DFT results

We ran EAM (force field) on cubic AlCuPt (No. 216) and found that its compression modulus is 138 GPa.
We ran PET-OMat-S (machine-learned potential) on tetragonal thorium diantimonide (ThSb2) (No. 129) ((110) in-plane biaxial strain of +0.75%) and found that its lowest optical phonon frequency at Γ (imaginary shown as negative) is 45.22 1/cm.